Calculated properties

Calculations on a freestanding 1.3-nm-thick (110)-oriented thin film of Al₃Sc (No. 221) (atomic layers: 9, termination: Al on both faces) with PBEsol on rescaled r²SCAN geometries yield a density of states at the Fermi level of 0.437 states/(eV atom).
Calculations on the reaction Ga-O + H2 → Ga-H + H-O of one molecule with one Ga-O bond in amorphous InGaZnO4 (at one 2.11 Å bond picked as typical, with the attacked Ga bonded to 5 O, and the leaving O to 1 Zn, 2 In and 1 Ga at angles of 98°, 110° and 139° to the bond, at the transition state) with r²SCAN+rVV10 (remark: a learned potential made the glass; other bonds change too; reducing the cations instead may be far more favourable) yield an attacked-Ga Bader charge of 1.90 e, a Bader charge q(O) of the leaving atom of -1.24 e, an atoms-in-molecules (AIM) net charge of the molecule's attacking hydrogen of -0.09 e and a Bader charge of the transferred hydrogen of 0.06 e.
Calculations on the reaction O-H* + AlMe2(OiPr) → O-AlMe2* + iPrOH (AlMe2(OiPr) = isopropoxodimethylaluminium) at a full inhibitor layer of (dimethylamino)trimethylsilane (bound by SiMe3(NMe2) + H* → SiC3H9* + C2H7N; 2.7 per nm²), less one molecule per cell, on amorphous Al2O3 with 7.2 OH per nm² (1.11 nm² cell, gas at 10 Pa) with transition-state theory on rev-vdW-DF2//r²SCAN+rVV10 (remark: not checked against measurements; one patch of a glass that a learned potential made; the slab has a lower form; with estimated vibrations) yield a log10 of the site-normalised net rate (s⁻¹) at 150 °C, parallel reactions not considered of 4.4, a log10 of the site-normalised net rate (s⁻¹) at 250 °C, parallel reactions not considered of 4.3 and a log10 of the site-normalised net rate (s⁻¹) at 350 °C, parallel reactions not considered of 4.3.
Calculations on atomic Ru adsorbed on Ru/Si-terminated CsCl-type RuSi(110) with r²SCAN+rVV10//rev-vdW-DF2 (remark: the same calculation in rev-vdW-DF2 missed its lab check) yield an E_form relative to bulk Ru of 1.65 eV.
With GGA-PBEsol, we obtain for the V vacancy on Al/V-terminated D022 Al3V(112) (unreconstructed surface) (remark: not checked against measurements; uses lower magnetic states in which it wasn't relaxed; this ideal face wouldn't be stable in equilibrium) an effective formation energy at 300 °C relative to the stoichiometric bulk crystal of 0.10 eV.
With HSE, we obtain for interstitial H in amorphous In-Ga-Zn oxide (In:Ga:Zn = 2:3:1) (174-atom sample no. 1) (remark: a learned potential made the glass; not checked against measurements; the RPA puts such levels lower in energy) a (+1/-1) transition level below the conduction band minimum (most stable site for each charge state, hydride only for charge -1) of -0.87 eV and a CTL (+1/-1) depth from the CBM, most stable site at each charge of -0.66 eV.
Calculations on SiH₄ on Si-H- and NH-terminated β-Si₃N₄(0001) (6.0 and 6.0 per nm², respectively) (adsorbed as the whole molecule, 0.67 per square nanometre) with HSE06-D3//r²SCAN+rVV10 (remark: not checked against measurements) yield an E_ads (negative for stable adsorption) of -0.31 eV.
With harmonic transition-state theory on RPBE//rev-vdW-DF2, we obtain for RuOF* → RuO* + F* on Ru(0001) already carrying 23.6 × 10¹⁴ B adatoms/cm² (supercell area of 1.02 nm²) (remark: the surface itself rearranges; the layer rearranges into a lower form than its reference; the layer has a lower arrangement that the search missed; the search may have missed a lower arrangement of the layer; only an estimate, as no saddle converged) a log10 of the site-normalized backward rate constant in s⁻¹ at unit coverages, 300 °C of 2.3.
Calculations on Nb₅Ga₃ (No. 140) (at the r2SCAN equilibrium geometry) with r²SCAN + Boltzmann transport with a constant mean free path (remark: this method missed its lab check; a component's sign depends on the scattering that is assumed; may not be converged; the bands' parts of the mean Hall coefficient nearly cancel, so unequal scattering could change even its sign; so anisotropic that a polycrystal's value can lie far from the mean) yield an ordinary low-field Hall coefficient R_H for B ∥ a at 295 K (negative for electrons) of 1.16 ×10⁻¹⁰ m³/C, a low-field ordinary Hall coeff. (295 K, B ∥ c, n-type negative) of -0.723 ×10⁻¹⁰ m³/C and a direction-averaged initial slope dρ_H/dB of the ordinary Hall resistivity at 295 K (negative if electron-like) of 0.529 ×10⁻¹⁰ m³/C.
With ωB97M-V//ωB97X-D3(BJ), we obtain for the gas-phase dissociative ionization e⁻ + GaCl2(OiPr) → GaCl(OiPr)⁺ + Cl + 2 e⁻ (remark: not checked against measurements) a 0 K thermochemical limit for the reaction of 11.64 eV.
Calculations on Mo (Im-3m) ((110) top surface, current along [1-11], single crystal with fully diffuse surfaces) with r²SCAN + a Boltzmann size-effect model yield a thin-film resistivity at 295 K and 5 nm thickness of 9.69 μΩ-cm, a thin-film resistivity at 295 K and 10 nm thickness of 7.79 μΩ-cm and a thin-film resistivity at 295 K and 20 nm thickness of 6.60 μΩ-cm.
With transition-state theory on r²SCAN+rVV10, we obtain for the reaction Si-C + H2 → Si-H + H-C of one molecule with one Si-C bond in H-containing amorphous SiBCN (8 at.% H, simulated as Si₂₈B₂₄N₅₄C₈H₁₀) (representative scissile bond of 1.96 Å, attacked Si center bearing 3 N and 1 C, departing C bearing 1 B and 3 Si, angled 80°, 108° and 134° from that bond) (remark: not checked against measurements; the glass is a bond-switching model; other bonds change too; this glass's gap and easiest reactions may be those of defects; may be several orders of magnitude too high; no tunnelling or back reaction) a base-10 logarithm of the unimolecular rate constant in s⁻¹ for reaction of the pre-reactive complex at 25 °C of 10.5 and a log10 of the number of reactions per bond per second at 25 °C when equilibrated with the gas at 1 bar of -42.5.
Calculations on the B–Nb pair (neutral atoms, isolated) (lowest electronic state found, head-on collision, vs. center-of-mass energy) with scalar-relativistic PBE0 (remark: not checked against measurements) yield a distance of closest approach at 1000 eV of 0.3774 Å and a distance of closest approach at 3000 eV of 0.2332 Å.
With HSE06-D3//r²SCAN+rVV10, we obtain for adsorbed XeF₂ on fluorinated monoclinic-phase HfO₂(001) with a bridging F density of 7.6 nm⁻² (adsorbed as the whole molecule, 0.95 per square nanometre) (remark: not checked against measurements; one of several forms of this termination; the surface is metastable, as it has a lower form; at best metastable, as a reacted form is lower in r2SCAN+rVV10) an E_ads (negative for stable adsorption) of -1.00 eV.
With r²SCAN on r²SCAN+rVV10 geometries, we obtain for one Kr atom in hydrogenated amorphous silicon carbonitride (SiCN:H) with 21% H (modelled as Si46N32C26H28) (remark: not checked against measurements; the glass is a bond-switching model; in some cells counted from a lower form of the glass) a solution energy at the most stable site (relative to the free gas, negative if bound, median of 5 cells) of 0.04 eV.
Calculations on Ba on Mo's site in free-standing monolayer 2H-MoS2 with r²SCAN+rVV10 (remark: such values missed their lab check) yield a double acceptor level (-1/-2) above E_v of 2.00 eV, a double acceptor level (-1/-2) below E_c of -0.23 eV and an ε(-1/-2) − E_vac of -4.16 eV.
Calculations on an adlayer of atomic Si on Si-terminated IrSi(011) (axes b < a < c) (supercell area of 1.57 nm²) with rev-vdW-DF2 yield an eΦ at an adsorbate coverage of 0.6 per nm² of 4.90 eV, a mean Bader charge per adsorbate at 0.6 per nm² of 0.54 e, an eΦ at an adsorbate coverage of 2.5 per nm² of 4.75 eV, a mean Bader charge per adsorbate at 2.5 per nm² of 0.51 e, an eΦ at an adsorbate coverage of 7.6 per nm² of 4.72 eV and a mean Bader charge per adsorbate at 7.6 per nm² of 0.35 e.
With r²SCAN, we obtain for a P atom occupying a Ga lattice site (P(Ga)) in GaN (charge +2, C3v symmetry, atom: the defect's P, with 4 N as neighbours) a highest single-atom vibrational wavenumber with all other atoms frozen of 571 cm-1, an Einstein-oscillator wavenumber ν̃_E for one atom vibrating along its second-stiffest axis in an otherwise rigid lattice of 568 cm-1 and a ν̃_E (softest axis, all other atoms fixed) of 560 cm-1.
With rev-vdW-DF2, we obtain for the band of the C-H stretch of CH bonded to three Si (one mode per cell) at the reacting site before the step H* + H* → H2(g) (at an atom of a step's edge and the lower terrace's nearest (C-H and Si-H); with very narrow terraces) on hydrogen-terminated 4H-SiC(0001) surface with bilayer-high steps (2.6 nm² surface cell) (remark: not checked against measurements) an I_IR per cell (E ⊥ surface) of 0.0 km/mol.
Calculations on a neutral As atom on P's site in H-covered GaP(001)-2×2 (a single H on every dimer, surface cell of 1.18 nm²) with RPBE//r²SCAN+rVV10 (remark: r2SCAN+rVV10 missed its lab check) yield a segregation energy from the ninth atomic layer to the top atomic layer (a covered site) (negative if favourable) of 0.09 eV, a segregation energy from the ninth atomic layer to the top atomic layer (a threefold site next to one anion) (negative if favourable) of -0.31 eV, a segregation energy from the ninth atomic layer to the third atomic layer (negative if favourable) of -0.16 eV, a segregation energy from the ninth atomic layer to the fifth atomic layer (negative if favourable) of -0.01 eV and a segregation energy from the ninth atomic layer to the seventh atomic layer (negative if favourable) of -0.03 eV.
With transition-state theory on CCSD(T)//PBE0-D3(BJ) with Lindemann falloff, we obtain for the gas-phase reaction AlH2(MeCp) → AlH + cyclo[C(CH3)CHCH2CHCH] (remark: the same calculation in ωB97M-V missed its lab check on main-group rates; a bond opens before this saddle, over an unknown barrier) a log10 of the upper limit to the rate constant in s⁻¹ at 300 °C in 100 Pa of N₂ of -6.4.
With r²SCAN, we obtain for interstitial Cl in Ag (Fm-3m) an Ω_rel (supercell size: 216 sites) of 38.9 Å3, a d_min(defect–Ag) of 2.50 Å and a Q_Bader(Cl), defect atom of -0.58 e.
With transition-state theory on r²SCAN-D4//PBE0-D3(BJ), we obtain for the gas-phase reaction Ta(nPr)Cl4 → TaHCl4 + propene (remark: not checked against measurements; the saddle lies below the separated products) a log10 of the HPL rate constant k∞ in s⁻¹ at 200 °C of 2.7, a log10 of the HPL rate constant k∞ in s⁻¹ at 300 °C of 4.6 and a log10 of the HPL rate constant k∞ in s⁻¹ at 400 °C of 6.0.
With PBE0-D3(BJ)//ωB97X-D3(BJ), we obtain for the reactant complex of the gas-phase protolysis SiCl4 + N2H4 → SiCl3NHNH2 + HCl (singlet) (remark: not checked against measurements) an enthalpy relative to the separated reactants at 298 K of -30.3 kJ mol⁻¹.